Computed values

formula; system; functional; remark; harmonic wavenumber (intensity-weighted mean) [cm-1]
low-cristobalite SiO2(101) (single-silanol coverage: 4.9 nm⁻²); band of the umbrella of CH3 bonded to N (6 modes per cell) at the reacting site after the step O-H* + HfCp(NMe2)3 → O-Hf(NMe2)3* + CpH, 1.6 nm² surface cell; GGA-PBEsol; "such values missed their lab check in r2SCAN+rVV10; the product may have lower forms"; 1372